DFT results

Within r2SCAN+SOC, the (010) surface of MgY3Ir3Zn2 (space group Amm2) (12.2 Å film) is found to have an E_vac − EF of 2.95 eV.
Within r2SCAN+rVV10, the (10-10) surface of ScZn2 (space group P63/mmc) (4.5 Å film) is found to have an E_vac − EF of 3.66 eV.
Within PBEsol, a (001) film of Ca4Sn2N (about 7 Å thick (on the ordered crystal's own axes), with Sr for the outermost Ca) is found to have an E_vac − EF of 2.83 eV.
Within r2SCAN+SOC, the (100) tetragonal SnPd₂La₂ surface (space group P4/mbm, #127) (t_film = 7.8 Å) is found to have an E_vac − EF of 2.62 eV.
the (100) triclinic MoW₃V₃ surface (space group P1̄, #2) (t_film = 9.2 Å) was studied in PBEsol, where its E_vac − EF equals 4.19 eV.
A sheet of NbTe3 (space group Cmcm) (2 layers) was studied in rev-vdW-DF2, where its E_vac − EF equals 5.07 eV.
Within optPBE-vdW, the (110) surface of Ti2Ru3Ni2Al3 (space group P4mm) (8.5 Å film) is found to have an E_vac − EF of 4.78 eV.
the (112̄0) trigonal Sn₃Ge₄C surface (space group P3m1, #156) (t_film = 4.0 Å) was studied in WC, where its E_vac − EF equals 4.35 eV.
Within r2SCAN, the (110) tetragonal AgNiPt₂ surface (space group P4/mmm, #123) (t_film = 5.8 Å) (remark: doubtful) is found to have an E_vac − EF of 5.02 eV.
the (001) tetragonal Mo₂WO₆ surface (space group P4₂/mnm, #136) (t_film = 4.0 Å) was studied in r2SCAN, where its E_vac − EF equals 3.35 eV.
Within HSE06, the (101̄1) trigonal Ti₂N surface (space group P3̄1m, #162) (t_film = 9.7 Å) is found to have an E_vac − EF of 2.89 eV.
A (110)-cut slab of TlSr (around 8 Å in thickness) was studied in r2SCAN, where its E_vac − EF equals 3.24 eV.
Within PBEsol, the (110) tetragonal InHfSc₂ surface (space group P4/mmm, #123) (t_film = 6.9 Å) is found to have an E_vac − EF of 3.81 eV.
Within r2SCAN, a (110)-cut slab of GaCuNiRh (roughly 8 Å in thickness, outermost Cu sites occupied by Ag) is found to have an E_vac − EF of 4.75 eV.
the (112̄0) hexagonal PtSrSb surface (space group P6̄m2, #187) (t_film = 4.5 Å) was studied in r2SCAN+SOC, where its E_vac − EF equals 3.80 eV.
Within r2SCAN, the (110) tetragonal Pt₅Fe₄ surface (space group I4/mmm, #139) (t_film = 5.7 Å) is found to have an E_vac − EF of 4.85 eV.